Simulation summary

Compound, Symmetry, Functional, Ga 4p electron count per atom (filled states), Occupied Ga 4p band center relative to the Fermi level [eV]
Ga6AgPd2, C2/m, DFT (r2SCAN), 2.0, -3.93